Calculations on a Hf2ON2(101) slab (No. 139) (top layer N, then Hf, from the bulk band edges) with r2SCAN yield an EA of 2.87 eV.
With r²SCAN with HSE06 band edges, we obtain for a vacant bismuth site in BiCuW2O8 (No. 2) (remark: further charges may be stable) a N_unpaired (q = -2) of 1 and a N_unpaired (q = -3) of 0.00.
Calculations on a CaNiGe(100) slab (No. 129) (top layer a half-occupied layer of CaNiGe, then CaNiGe) with r2SCAN yield an outward shift δz of outer Ca atoms with respect to mid-slab of 0.22 angstrom, an outward shift δz of outer Ni atoms with respect to mid-slab of -0.25 angstrom and an outward shift δz of outer Ge atoms with respect to mid-slab of 0.12 angstrom.
Calculations on a BaPtCd2(010) slab (No. 63) (top layer Ba, then 2 Cd) with r2SCAN yield a mean tensile surface stress (τ_11 + τ_22)/2 of 0.6 N/m.
Calculations on a random solid solution of MnxSc1−xIrSi (x = 0.5) (No. 62) with r2SCAN yield a mean abs. μ_spin in Mn spheres of 3.94 Bohr magnetons.
With r²SCAN+rVV10, we obtain for Y7C3OI6 (Pmma) a calculated bandgap in the monolayer limit of 0.00 eV.
With DD-RSH-CAM, we obtain for sulfur replacing oxygen in cubic indium(III) oxide (remark: further charges may be stable) a trap level E_t − E_v (+4/+2) of 2.05 eV, a trap depth E_c − E_t (+4/+2) of 1.65 eV, a trap level E_t − E_v (+2/0) of 2.39 eV and a trap depth E_c − E_t (+2/0) of 1.31 eV.
With r²SCAN+rVV10 with HSE06 band edges, we obtain for a vacant gallium site in β-gallium(II) selenide (remark: further charges may be stable) a PL FWHM (300 K, hole capture, initial charge -2) of 0.34 eV.
With r²SCAN with HSE06 band edges, we obtain for Tl vacancy in TlCd(NO2)3 (R3) (in equilibrium with the phases into which the crystal would decompose) (remark: further charges may be stable) a formation energy for E_F in the middle of the band gap of 0.27 eV.
Calculations on a random solid solution of LuVxRh1−xO3 (x = 0.75) (No. 62) with r²SCAN+U yield an avg. NN spacing (V–O) of 2.01 angstrom and an avg. NN spacing (Rh–O) of 2.05 angstrom.
Calculations on aluminum replacing zinc in ordered Mg0.2Zn0.8S (No. 156) (site 1b at 1/3 2/3 0.7, in the growth that favours it most) with r²SCAN with HSE06 band edges yield a formation energy for E_F in the middle of the band gap of -0.31 eV.
Calculations on an orthorhombic gadolinium nickelate(121) slab (top layer 4 O, then O) with r2SCAN yield a surface energy per unit area of 1.39 J/m^2.
Calculations on Ni on Cu's site in BaCu2Se2 (Pnma) (site 4c at 0.08 0.25 0.46) with r²SCAN with HSE06 band edges yield a trap level E_t − E_v (+1/0) of 0.50 eV, a trap depth E_c − E_t (+1/0) of 1.19 eV, a trap level E_t − E_v (0/−1) of 1.14 eV and a trap depth E_c − E_t (0/−1) of 0.55 eV.
Calculations on terbium replacing mercury in MgHgSi2P4 (No. 82) (in the growth that favours it most) with r²SCAN with HSE06 band edges yield a formation energy (charge +1, Fermi level at VBM) of 0.45 eV, a formation energy (charge 0, Fermi level at VBM) of 2.40 eV, a formation energy (charge -1, Fermi level at VBM) of 4.83 eV and a formation energy (charge -2, Fermi level at VBM) of 7.33 eV.
With r2SCAN, we obtain for an aluminum–lanthanum defect pair (Al_Zr–La_Zr) in ordered Hf0.5Zr0.5O2 (No. 7) (an ordered alloy) (remark: the host may rearrange around Al_Zr–La_Zr(0)) a trap level E_t − E_v (0/−2) of 0.76 eV.
Calculations on a vacant sulfur site in CuMg2InS4 (No. 121) (in the growth that favours it most) with r²SCAN with HSE06 band edges yield a formation energy for E_F in the middle of the band gap of 2.00 eV.